monoclinic HfO2, tin on the hafnium site (Sn_Hf), total magnetization (μB): 1 for q = +1, 0 for q = 0 by DD-r2SCAN (remark: from an extrapolated curve; such values missed their lab check) → Franck–Condon shift d_FC in charge state +1, from the geometry of charge state 0 1.17 eV, mean number of phonons emitted (Huang–Rhys factor) on relaxing in charge state +1 from the charge 0 geometry 37